First-principles data

Task: estimate the HSE06@PBE result for cubic ordered Mg0.25Cd0.75S (space group P-43m).
Answer: calculated largest energy gap near the Fermi level 2.457 eV and calculated E_gap (HOMO-LUMO) 2.457 eV

Q: What does r2SCAN+rVV10 give for the (100) surface plane of tetragonal LuCoMnSi2 (space group I-4m2) (7.7 Å film) (remark: doubtful: it includes the strain energy of another functional's geometry)?
A: The E_surf is 2.27 J/m².